Calculated properties

glassy InGaZnO₄, O atom (bonded to 1 In, 1 Ga and 2 Zn; 3.17 Å from the defect) at an O vacancy (charge +2; the missing O was bonded to 2 In, 1 Ga and 1 Zn; nearest metals Zn at 2.5 Å, In at 2.5 Å, Ga at 2.7 Å, In at 2.8 Å and Zn at 3.1 Å) by HSE06 on r2SCAN geometries (remark: such values missed their lab check; a learned potential made the glass) -> NQCC C_Q for ¹⁷O 3.46 MHz
amorphous In-Ga-Zn-O (In:Ga:Zn = 3:1:2), O atom (bonded to 2 In, 1 Ga and 1 Zn at 1.84 to 2.41 Å), defect-free quenched configuration #4 by HSE06 on r2SCAN geometries (remark: such values missed their lab check; a learned potential made the glass) -> NQCC C_Q for ¹⁷O 2.12 MHz